DFT results

- corundum aluminum oxide, interstitial Sb diffusion, charge state -1: RPA+ on r²SCAN's orbitals (remark: In r2SCAN a form with the displaced host atom further from the guest, or the host further rearranged, lies up to 0.2 eV below the lowest compact form; this method missed its lab check) activation energy for 3D migration 1.11 eV
- ZnO, Sc migration by the vacancy mechanism, wurtzite, on Zn's site, paired with a vacancy of Zn, charge -1: HSE06 (remark: this method missed its lab check) energy barrier for diffusion within the (0 0 1) plane 1.26 eV
- GaSb, P migration by the interstitial mechanism, zinc-blende, charge +1: RPA+ on HSE06's orbitals activation energy for 3D migration 0.65 eV
- SnO2 in P42/mnm, Ru migration by the interstitial mechanism, rutile, charge +2: HSE06 (remark: At the highest saddle the closed shell isn't the lowest electronic state; If the spin changes on the way, to 2 unpaired electrons, the barrier in r2SCAN could be as low as 1.88 eV) migration barrier for 3D diffusion 2.55 eV
- AlN (aluminum nitride), interstitial Na diffusion, charge state +1: RPA+ on r²SCAN's orbitals (remark: r2SCAN's barrier changed by +0.40 eV from the smaller supercell to the larger, so it may not be converged in the cell's size; this method missed its lab check) energy barrier for diffusion within the (0 0 1) plane 1.58 eV
- GaAs (gallium(III) arsenide), interstitial Pd diffusion, charge state 0: RPA+ on r²SCAN's orbitals activation energy for 3D migration 0.08 eV
- zinc-blende ZnS, diffusion of S-site Cl via S vacancies, charge state +3: CCSD(T) embedded in RPA+ (remark: The guest and the vacancy have formal charges of one sign, so they may repel, and be kept together only by the definition; this method missed its lab check) activation energy for 3D migration 1.53 eV
- diamond-cubic carbon, interstitial In diffusion, charge state +1: HSE06 (remark: In r2SCAN a form with the displaced host atom further from the guest, or the host further rearranged, lies up to 0.6 eV below the lowest compact form; At the highest saddle the closed shell isn't the lowest electronic state; If the spin changes on the way, to 2 unpaired electrons, the barrier in r2SCAN could be as low as 4.68 eV; If the spin changes on the way, to 2 unpaired electrons, the barrier in HSE06 could be as low as 4.81 eV; r2SCAN's value in the smaller cell, where this and the later corrections are taken, differs from the larger cell's by 0.28 eV) activation energy for 3D migration 4.89 eV
- Mn4LuP2 in P42/mnm, tetragonal, Mn vacancy (V_Mn) diffusion, path: the easiest: r²SCAN on a learned potential's paths migration barrier 1.30 eV
- SiC in F-43m, P migration by the interstitial mechanism, 3C, charge +1, unpaired electrons: 2: HSE06 (remark: If the spin changes on the way, to 0 unpaired electrons, the barrier in HSE06 could be as low as 2.20 eV) migration barrier for 3D diffusion 2.33 eV
- HfSiO4 in I41/amd, Br migration by the interstitial mechanism, zircon-type, charge -1: r²SCAN (remark: In r2SCAN a form with the displaced host atom further from the guest, or the host further rearranged, lies up to 1.1 eV below the lowest compact form) energy barrier for migration along [0 0 1] 0.19 eV, E_m (3D, upper bound) 1.20 eV
- orthorhombic yttrium trifluoride, interstitial B diffusion, charge state -1, unpaired electrons: 2: RPA+ on r²SCAN's orbitals (remark: In HSE06 the form with 0 unpaired electrons is 0.13 eV lower, and its own barrier is 1.29 eV; this method missed its lab check) energy barrier for diffusion within the (1 0 0) plane 1.07 eV
- β-silicon nitride, interstitial S diffusion, charge state -2: HSE06 (remark: this method missed its lab check) migration energy barrier in the [0 0 1] direction 0.09 eV
- hexagonal lanthana, La vacancy (V_La) diffusion, charge state -3: r²SCAN (remark: not checked against measurements) E_mig for one 3.85 Å hop (second-shortest jump length) 1.61 eV
- polar orthorhombic hafnia, interstitial Zr diffusion, charge state +2, unpaired electrons: 2: r²SCAN (remark: The search reached its limit of time before it had tried every likely hop, so a lower path is likelier than usual; r2SCAN's barrier changed by +0.51 eV from the smaller supercell to the larger, so it may not be converged in the cell's size; If the spin changes on the way, to 0 unpaired electrons, the barrier in r2SCAN could be as low as 2.00 eV; If the spin changes on the way, to 0 unpaired electrons, the barrier in HSE06 could be as low as 2.05 eV) migration energy barrier E_m parallel to the (0 1 0) plane 2.70 eV
- GaP (gallium(III) phosphide), interstitial Li diffusion, charge state +1: RPA+ on r²SCAN's orbitals activation energy for 3D migration 0.66 eV
- ZnTe (zinc telluride), interstitial P diffusion, charge state -1: HSE06 (remark: The final single points moved r2SCAN's barrier by -0.15 eV, so it depends on the k-points, or on which electronic state a run finds; this method missed its lab check) migration barrier at least along [1 0 -1] 0.55 eV
- zinc-blende boron nitride, interstitial As diffusion, charge state -1: CCSD(T) embedded in RPA+ (remark: this method missed its lab check) activation energy for 3D migration 6.79 eV
- Si in Fd-3m, Ru migration by the interstitial mechanism, diamond-cubic, charge 0, unpaired electrons: 2: r²SCAN (remark: By the program's test, r2SCAN's top is a crossing of two electronic states, and not a smooth saddle) migration barrier for 3D diffusion 1.10 eV
- CdTe (cadmium telluride), interstitial Hf diffusion, charge state +4: r²SCAN (remark: this method missed its lab check) activation energy for 3D migration 1.72 eV
- InP (indium(III) phosphide), interstitial As diffusion, charge state +1: RPA+ on r²SCAN's orbitals (remark: The lowest form's or the saddle's largest moves, in the smaller cell and then in HSE06, add up to over 0.8 Å, so HSE06's value is less sure; r2SCAN's gap at that k-point is only 0.41 eV in one structure, and the RPA is unsure at small gaps) activation energy for 3D migration 0.61 eV
- zinc-blende boron arsenide, interstitial H diffusion, charge state +1: RPA+ on HSE06's orbitals (remark: this method missed its lab check) activation energy for 3D migration 0.73 eV
- Ge (germanium), interstitial C diffusion, charge state 0, unpaired electrons: 2: RPA+ on HSE06's orbitals (remark: The program warned of gap_may_close) activation energy for 3D migration 0.53 eV
- monoclinic zirconium dioxide, Zr vacancy (V_Zr) diffusion, charge state -4: RPA+ on r²SCAN's orbitals (remark: not checked against measurements) migration energy for a nearest-neighbour jump of 3.35 Å 2.10 eV